Calculations on H interstitial in amorphous In-Ti-O (In:Ti = 5:1) (number of atoms: 155, sample index: 2, Fermi level: CBM, reference: ½H2) with HISS (remark: a learned potential made the glass; not checked against measurements) yield an E_form (q = +1, most stable site) of -1.10 eV, a ΔEf(q = -1) at the lowest-energy site, with q = -1 limited to the hydride of 0.25 eV and a formation energy of the charge -1 defect at its most stable site as an OH group with two electrons trapped alongside of -0.80 eV.

Calculations on H_i in a-In-Hf-Zn-O (In:Hf:Zn = 3:1:2) (number of atoms: 145, sample index: 5, Fermi level: CBM, reference: ½H2) with HSE06 (remark: a learned potential made the glass; not checked against measurements) yield an E_form (q = +1, most stable site) of -0.73 eV and a ΔEf(q = -1) at the lowest-energy site, with q = -1 limited to the hydride of 0.52 eV.

With HSE06, we obtain for H_i in a-In-Ga-Zn-O (In:Ga:Zn = 2:2:1) (number of atoms: 168, sample index: 1, Fermi level: CBM, reference: ½H2) (remark: a learned potential made the glass; not checked against measurements) an E_form (q = +1, most stable site) of -1.09 eV and a formation energy of the charge -1 defect at its most stable site as an OH group with two electrons trapped alongside of 0.48 eV.

With DD-PBE0, we obtain for H interstitial in amorphous In-Ge-O (In:Ge = 5:1) (number of atoms: 155, sample index: 6, Fermi level: CBM, reference: ½H2) (remark: a learned potential made the glass; not checked against measurements; includes a lasting rearrangement of the glass) a formation energy of the charge -1 defect at its most stable site as an OH group with two electrons trapped alongside of 0.40 eV.

Calculations on oxygen vacancy in amorphous In–Zn–O (In:Zn = 1:2) (number of atoms: 156, sample index: 7, Fermi level: CBM, reference: ½O2) with HSE06 (relaxed in HSE06) (remark: a learned potential made the glass; not checked against measurements) yield an E_form (q = 0, most stable site) of 2.54 eV.

Calculations on H interstitial in amorphous In-Sn-O (In:Sn = 9:1) (number of atoms: 153, sample index: 1, Fermi level: CBM, reference: ½H2) with DD-PBE0 (remark: a learned potential made the glass; not checked against measurements; includes a lasting rearrangement of the glass) yield a formation energy of the charge -1 defect at its most stable site as an OH group with two electrons trapped alongside of 0.40 eV.

Calculations on H interstitial in amorphous In-Sn-O (In:Sn = 5:1) (number of atoms: 155, sample index: 2, Fermi level: CBM, reference: ½H2) with DD-PBE0 (remark: a learned potential made the glass; not checked against measurements) yield a ΔEf(q = -1) at the lowest-energy site, with q = -1 limited to the hydride of 0.63 eV.

With HISS, we obtain for H interstitial in amorphous In-Hf-O (In:Hf = 5:1) (number of atoms: 155, sample index: 5, Fermi level: CBM, reference: ½H2) (remark: a learned potential made the glass; not checked against measurements) an E_form (q = +1, most stable site) of -0.78 eV, a ΔEf(q = -1) at the lowest-energy site, with q = -1 limited to the hydride of 0.23 eV and a formation energy of the charge -1 defect at its most stable site as an OH group with two electrons trapped alongside of -0.08 eV.

Calculations on interstitial H in amorphous SnO2 (156-atom sample no. 5, Fermi level at the conduction band minimum, against ½H2) with r2SCAN (remark: a learned potential made the glass; not checked against measurements; the trap may ionise in a larger cell) yield a formation energy of the charge -1 defect at its most stable site as an OH group with two electrons trapped alongside of -0.23 eV.

Calculations on H_i in a-In-Ga-Sn-O (In:Ga:Sn = 4:1:1) (number of atoms: 155, sample index: 6, Fermi level: CBM, reference: ½H2) with HSE06 (relaxed in HSE06) (remark: a learned potential made the glass; not checked against measurements) yield an E_form (q = +1, most stable site) of -1.65 eV and a ΔEf(q = -1) at the lowest-energy site, with q = -1 limited to the hydride of 1.11 eV.

Calculations on H interstitial in amorphous In-Si-O (In:Si = 14:1) (number of atoms: 152, sample index: 5, Fermi level: CBM, reference: ½H2) with HISS (remark: a learned potential made the glass; not checked against measurements; includes a lasting rearrangement of the glass) yield a formation energy of the charge -1 defect at its most stable site as an OH group with two electrons trapped alongside of 0.16 eV.

Calculations on interstitial H in amorphous In-Sn-Zn oxide (In:Sn:Zn = 1:1:1) (150-atom sample no. 2, Fermi level at the conduction band minimum, against ½H2) with DD-PBE0 (remark: a learned potential made the glass; not checked against measurements; includes a lasting rearrangement of the glass) yield a formation energy of the charge -1 defect at its most stable site as an OH group with two electrons trapped alongside of -0.48 eV.

With DD-PBE0, we obtain for H_i in a-In-W-Zn-O (In:W:Zn = 3:1:2) (number of atoms: 155, sample index: 6, Fermi level: CBM, reference: ½H2) (remark: a learned potential made the glass; not checked against measurements; includes a lasting rearrangement of the glass) a formation energy of the charge -1 defect at its most stable site as an OH group with two electrons trapped alongside of -1.56 eV.

Calculations on H_i in a-In-Al-Zn-O (In:Al:Zn = 3:1:2) (number of atoms: 154, sample index: 3, Fermi level: CBM, reference: ½H2) with HISS (remark: a learned potential made the glass; not checked against measurements) yield an E_form (q = +1, most stable site) of -0.98 eV, a ΔEf(q = -1) at the lowest-energy site, with q = -1 limited to the hydride of 0.35 eV and a formation energy of the charge -1 defect at its most stable site as an OH group with two electrons trapped alongside of -0.08 eV.

With HSE06, we obtain for H_i in a-In-Ga-Zn-O (In:Ga:Zn = 3:1:1) (number of atoms: 168, sample index: 2, Fermi level: CBM, reference: ½H2) (remark: a learned potential made the glass; not checked against measurements) a ΔEf(q = -1) at the lowest-energy site, with q = -1 limited to the hydride of 0.83 eV.

Calculations on H_i in a-In-Sn-Zn-O (In:Sn:Zn = 4:1:1) (number of atoms: 150, sample index: 1, Fermi level: CBM, reference: ½H2) with HISS (remark: a learned potential made the glass; not checked against measurements; includes a lasting rearrangement of the glass) yield a formation energy of the charge -1 defect at its most stable site as an OH group with two electrons trapped alongside of 0.00 eV.

With HISS, we obtain for interstitial H in amorphous In-Si oxide (In:Si = 5:1) (155-atom sample no. 3, Fermi level at the conduction band minimum, against ½H2) (remark: a learned potential made the glass; not checked against measurements; includes a lasting rearrangement of the glass) a formation energy of the charge -1 defect at its most stable site as an OH group with two electrons trapped alongside of -0.64 eV.